- Ti4In2CN (P-3m1), -1.5% uniaxial strain along [11-20]: PBEsol DOS within ~0.2 eV of E_F 0.410 states/eV per atom, strain-induced change in total energy 2.662 meV/atom, tension-positive uniaxial stress -3.902 GPa
- Sc2I3Br3 (R3): PBE+D3(BJ) softest optical mode frequency at q = 0 (negative if unstable) 47.27 cm-1, ε_∞ (isotropic average) 4.902, directionally averaged long-wavelength refractive index 2.214, Δn (n_e − n_o) -0.261
- SnGe2 (P3m1): MACE-MPA-0 (machine-learned potential) Hill shear modulus 23.69 GPa, isotropic Young's modulus in the Voigt–Reuss–Hill (VRH) scheme 62.55 GPa, c11 92.97 GPa, c12 42.55 GPa, c13 37.61 GPa, c33 100.0 GPa
- TiVMoSi6 (P2): WC formation energy from the elements -0.6 eV per atom
- InGaAsSb (Pmm2): AM05 V/N 29 Å³ per atom
- Ni4Zn2Ga7 (C2/m): PBE V/N 16 Å³ per atom
- LuNbO2Se2 (P-4m2), at 2 GPa: LDA (remark: doubtful) DOS within ~0.2 eV of E_F 0.268 states/eV per atom
- Sn3Ge2SiN8 (Pm), -1% biaxial strain in the (001) plane: r²SCAN maximum first-shell N–neighbour separation r_max 2.085 angstrom, out-of-plane strain ε_⊥ for the (001) orientation 0.975 %
- Ga2AlSb3 (I-4m2): PBEsol ρ_calc 5.102 g/cm³, nearest-neighbor distance averaged over all atoms 2.653 angstrom, cell parameter a 4.341 angstrom, lattice constant c 18.37 angstrom, average Sb-site bond length (4 nearest neighbors) 2.656 angstrom
- Y3Si6N11 (P4bm): PBE+rVV10L (remark: doubtful: it includes the strain energy of another functional's geometry) formation energy from the elements -1.4 eV per atom
- Ca2TiSnO6 (P4/mmm), at 12 GPa: PBE harmonic mean of the directional hole effective masses 1.079 mₑ
- Gd2Rh12Sb7 (P-3): PBE+U net magnetization 0.7 μB/atom
- Cd2ZnTe3 (P-3m1), on the lattice of Pb2ZnTe3: PBE calculated energy gap 0.0 eV
- Li4TiO4 (Cmcm), -0.5% uniaxial strain along [001]: rigid-ion Morse (force field) strain-induced change in total energy 0.104 meV/atom, tension-positive uniaxial stress -0.654 GPa
- Y2InGa3N6 (P31m), -1% biaxial strain in the (0001) plane: PBEsol strain-induced change in total energy 1.915 meV/atom, average in-plane stress (tensile positive) -2.097 GPa
- TaCo3 (Pm-3m), on the lattice of FeCo3: PBE net magnetization 0.0 μB/atom
- HfAl (P-6m2): PBEsol (remark: without LO-TO splitting) highest phonon wavenumber at q = 0 (without LO–TO splitting) 295 cm-1
- RuCu3 (P4/mmm): PET-OMat-S (machine-learned potential) K_0 173 GPa
- MgCdGa2Al2O8 (Imm2), +1% uniaxial strain along [100]: PBEsol strain-induced change in total energy 0.609 meV/atom, tension-positive uniaxial stress 2.009 GPa
- GeNbCSn (Pmm2): PBEsol calculated energy gap 0.0 eV
- WMoTe4, two-dimensional (2D) nanosheet, +1.6% biaxial strain in its plane: PBE (remark: doubtful: the k-points may have missed a band edge, or a crossing of bands) ionization potential (IP) 4.8 eV
- PdInSi (I4mm): PBEsol V/N 17 Å³ per atom
- In3AuSn (Cm): PBE calculated energy gap 0.0 eV
- InGaAlAs3 (Cm): GFN1-xTB (tight binding) Hill shear modulus 19.50 GPa, isotropic Young's modulus in the Voigt–Reuss–Hill (VRH) scheme 52.78 GPa
- ScPt3B (Pm-3m): PBEsol V/N 15 Å³ per atom
- Ta6PbSn (Pm-3): WC DOS within ~0.2 eV of E_F 1.139 states/eV per atom
- LiAlTaP3 (Ama2), +1.5% shear strain between [001] and [010]: MACE-MPA-0 (machine-learned potential) strain-induced change in total energy 0.180 meV/atom, shear stress component 0.186 GPa
- In5BN3P3 (Cm): PBE formation energy from the elements 0.2 eV per atom
- Ba2ZrNbO6 (P4/mmm): revPBE V/N 15 Å³ per atom
- Ti2CN (P4/mmm), +1.5% biaxial strain in the (100) plane: GFN1-xTB (tight binding) V/N 10 Å³ per atom
- rock-salt HfN (Fm-3m): WC DOS within ~0.2 eV of E_F 0.295 states/eV per atom, ⟨v_F⟩ 11.19 10⁵ m/s
- Ga4SbAs3 (P-43m): PET-OMat-S+D3(BJ) (machine-learned potential) formation energy from the elements -0.2 eV per atom